Computed values

Q: What does PBEsol give for a random distribution of niobium vacancies in Al3Nb (niobium trialuminide) [I4/mmm] (D022 structure, 3.1 per 100 lattice sites, or 12% of the Nb sites)?
A: The minimum Nb–Nb nearest-neighbor distance is 3.77 angstrom, the minimum interatomic distance r_min for Nb-Al pairs is 2.68 angstrom and the minimum Al–Al nearest-neighbor distance is 2.66 angstrom.